Calculated properties

compound & symmetry & case & theory & remark & result \\
\hline
Cr3Co4Zn & R-3m & - & r²SCAN & - & electronic density of states near the Fermi level (within about 0.2 eV) 0.781 states/eV per atom; spin polarization around the Fermi energy 71.07 %; largest atomic spin magnetic moment 1.410 μB \\
Zr2AlSi2 & C2/c & - & revTPSS & - & electronic density of states near the Fermi level (within about 0.2 eV) 0.461 states/eV per atom \\
orthorhombic Mo2Si4TiV & #25 & - & r²SCAN & - & electronic density of states near the Fermi level (within about 0.2 eV) 0.520 states/eV per atom \\
trigonal C5Ta2Ti2W & #156 & lattice parameters set to Ta2WMo2C5 values & optPBE-vdW & - & electronic density of states near the Fermi level (within about 0.2 eV) 0.613 states/eV per atom \\
tetragonal AlPdRhZn & #99 & -1.5% strain applied along the [110] axis & rVV10 & doubtful: this method may have relaxed the cell to another structure than the given one & electronic density of states near the Fermi level (within about 0.2 eV) 0.354 states/eV per atom; mean Fermi speed 5.842 10⁵ m/s; strain energy per atom 1.138 meV per atom; tension-positive uniaxial stress -0.172 GPa \\
trigonal Pt2Se6Ti & #164 & pressure: 2 GPa & HISS & - & electronic density of states near the Fermi level (within about 0.2 eV) 0.102 states/eV per atom \\
LaRhSi & P4/nmm & on the lattice of CaRhSi & r2SCAN+SOC & - & electronic density of states near the Fermi level (within about 0.2 eV) 0.642 states/eV per atom \\
cubic AuCu4Sc & #216 & lattice parameters set to ScNi4Au values & HSE06 & - & electronic density of states near the Fermi level (within about 0.2 eV) 0.399 states/eV per atom \\